Simulation summary

Compound	Symmetry	System	Functional	Result
Ca$_{2}$CrFeO$_{5}$	#26	-	r2SCAN+U	energy of the lowest non-ferromagnetic order relative to the ferromagnetic state -117 meV per magnetic atom
K4W3Mo3O20	P21	-	r2SCAN+U+rVV10	compression modulus 36 GPa
Ir2PbSn3Ge2	P21/c	-	r2SCAN	formation energy per atom -0.1 eV per atom
CeLaO$_{2}$	#187	-	r2SCAN	computed electronic band gap 0.0 eV
(111)-oriented Au$_{2}$Gd$_{4}$O$_{9}$ surface	#60	-	r2SCAN	surface energy γ 1.2 J/m²
Cs$_{2}$Cu$_{2}$S$_{4}$Th	#58	-	HSE06	computed electronic band gap 2.9 eV
MgZnO2	I41/amd	-	r2SCAN	magnetic moment per atom 0.0 Bohr magnetons per atom
SrMgS2	R-3m	-	r2SCAN+rVV10	mass density 3.31 g/cm3; decomposition energy (negative if stable) 75 meV/atom; E$_{coh}$ per atom 4.50 eV per atom
Ta3AuC2	P-3m1	-	r2SCAN	average volume per atom 14 Å³ per atom
CdCoGe	#129	-	r2SCAN	shear modulus G 34 GPa; Young's modulus 92 GPa
BaSiBO4F	P21/c	-	r2SCAN	formation energy per atom -3.1 eV per atom
GeIrLiO$_{4}$	#91	-	HSE06	computed electronic band gap 4.0 eV
B$_{2}$Be$_{4}$Ni$_{5}$	#71	-	a learned potential, on a structure that the potential relaxed and DFT didn't	MLIP-relaxed volume (no DFT relaxation) 8.69 Å³ per atom; energy of formation ΔE$_{f}$ from a machine-learned interatomic potential at the geometry optimized with that potential rather than DFT -0.216 eV per atom; MLP-predicted formation energy with respect to competing phases for a structure relaxed by the MLP only, without DFT 169 meV/atom
Cu$_{2}$O$_{4}$W	#36	-	r2SCAN+U	magnetic moment per atom 0.0 Bohr magnetons per atom
RuPdAlSi	P4/mmm	-	r2SCAN	mass density 7.26 g/cm3; decomposition energy (negative if stable) 156 meV/atom; E$_{coh}$ per atom 5.30 eV per atom; total density of states (TDOS) at E$_{F}$ 0.33 per eV per atom
GeLaMg	#129	non-spin-polarized	r2SCAN	formation energy per atom -0.7 eV per atom